First-principles data

Q: What does DFT (r2SCAN) give for the Ti3TaO8 (112) surface (P-4m2)?
A: The surface energy σ is 1.09 J m-2.

Q: What does DFT (r2SCAN) give for Zn3BeSi2O8 (C2)?
A: The density ρ is 4.42 g cm⁻³, the formation energy ΔE_cp relative to the most competing phases is 71 meV per atom and the atomization energy per atom is 5.26 eV per atom.

Task: estimate the DFT (r2SCAN) result for HfFe6Sn6 (P6/mmm).
Answer: density ρ 9.19 g cm⁻³, formation energy ΔE_cp relative to the most competing phases 65 meV per atom, atomization energy per atom 4.14 eV per atom and N(E_F) 0.25 per eV per atom

Task: estimate the DFT (r2SCAN) result for the LaNiH4 (111) surface (Cmcm) (no spin).
Answer: WF 3.17 eV

Task: estimate the Boltzmann equation in r²SCAN result for PtSn2O6 (P42/mnm) (temperature: 300).
Answer: directionally averaged lattice thermal conductivity κ_L at 300 K from the r2SCAN phonon BTE 35.30 W m-1 K-1, lattice thermal conductivity along the least conductive direction at 300 K (r2SCAN) 29.8 W m-1 K-1, lattice thermal conductivity anisotropy ratio κ_max/κ_min at 300 K (BTE, r2SCAN) 1.56, r2SCAN Boltzmann-equation mean phonon linewidth relative to frequency at 300 K 0.58 % and fraction of the phonon thermal conductivity carried by interband tunneling at 300 K (r2SCAN BTE) 0.98 %

Q: What does DFT (r2SCAN) give for K8TaMo7O24 (P4/mmm)?
A: The B_0 is 208 GPa.

Q: What does DFT (r2SCAN) give for Ru3OsSi4 (Im-3m)?
A: The B_0 is 289 GPa.

Task: estimate the DFT (r2SCAN) result for Cr2Rh4Ga2Al5 (R-3m).
Answer: formation energy per atom -0.73 eV per atom